Computed values

Mn3Hg2O5 (I4/mmm, No. 139)
functional: MACE-MPA-0 (machine-learned potential)
elastic stiffness constant C11: 129.1 GPa
elastic stiffness constant C12: 23.89 GPa
elastic stiffness constant C13: 12.58 GPa
elastic stiffness constant C33: 35.66 GPa
elastic stiffness constant C44: 13.73 GPa

CuMgPBr (P4/mmm, No. 123)
functional: PET-OMat-S (machine-learned potential)
remark: doubtful: the cell is unstable against strain in DFT
elastic stiffness constant C11: 63.16 GPa
elastic stiffness constant C12: 89.67 GPa
elastic stiffness constant C13: 42.33 GPa
elastic stiffness constant C33: 138.4 GPa
elastic stiffness constant C44: 30.00 GPa